## gas-phase reaction InEt3 + H2S → InEt2(SH) + C2H6
ωB97M-V//PBE0-D3(BJ) results
remark: not checked against measurements
enthalpy of reaction at 298 K: -136.1 kJ mol⁻¹
Gibbs energy change on reaction at 298 K and 1 bar: -133 kJ mol⁻¹
Gibbs energy change on reaction at 500 K and 1 bar: -132 kJ mol⁻¹
Gibbs energy change on reaction at 700 K and 1 bar: -131 kJ mol⁻¹

## non-crystalline Ta2O5, reaction Ta-O + HF → Ta-F + H-O of one molecule with one Ta-O bond, one scissile bond of 2.01 Å selected for a low-lying transition state, with 5 O around the target Ta and 3 Ta around the leaving O, whose other bonds are at 100° and 141° to it
rev-vdW-DF2 on r2SCAN+rVV10 geometries results
remark: barely checked against measurements; a learned potential made the glass; probably about 0.2 eV too low, to judge by coupled cluster on molecules; the search is unsure in glasses with a metal; the attacked bond doesn't fully break
reaction barrier measured from the free molecule and the empty glass: -0.09 eV
activation energy relative to the molecule's lowest-energy state next to the bond: 0.44 eV

## amorphous HfO2 with 6.7 OH per nm², reaction [C6H13S]* + HfCl4 → Cl* + [C6H13S]HfCl3 at a full inhibitor layer of hexanethiol (bound by HexSH + OH* → C6H13S* + H2O; 4.2 per nm²), less one molecule per cell,, 1.19 nm² cell, gas at 10 Pa
transition-state theory on r2SCAN+rVV10 results
remark: not checked against measurements; a lower path may exist; from a constrained structure, not a true saddle; one patch of a glass that a learned potential made; the products lie above the transition state; the top may be a constrained point on the way into the layer; with estimated vibrations
log10 of the frequency factor for reaction of the adsorbed molecule in s⁻¹ at 250 °C: 13.5
log10 of the forward rate constant from the adsorbed state (s⁻¹) at 250 °C: -0.5

## an isolated pair of neutral Ir and Bi atoms, lowest electronic state found, classical scattering by the repulsive part of the potential, by centre-of-mass energy
scalar-relativistic r2SCAN results
remark: not checked against measurements
diffusion cross-section Q⁽¹⁾ at E = 100 eV: 6.11 Å²
diffusion cross-section Q⁽¹⁾ at E = 300 eV: 4.09 Å²
diffusion cross-section Q⁽¹⁾ at E = 1000 eV: 2.41 Å²
diffusion cross-section Q⁽¹⁾ at E = 3000 eV: 1.39 Å²